DFT results

a rearranged form of bare β-Si3N4(0001), after adsorbing 12.0 Cl per nm², 1.50 nm² cell
functional: r²SCAN+rVV10
remark: a rebuilt layer, which a real surface needn't reach
mean Bader charge (added Cl bonded to 1 Si): -0.77 e
mean Cl-Si bond length (added Cl bonded to 1 Si): 2.025 Å

gold (100) surface, bare before adsorption, with 11.9 × 10¹⁴ F atoms/cm² adsorbed, 1.34 nm² slab cell
functional: r²SCAN+rVV10
remark: a rebuilt layer, which a real surface needn't reach
mean Bader charge (added F bonded to 2 Au): -0.59 e
mean F-Au bond length (added F bonded to 2 Au): 2.179 Å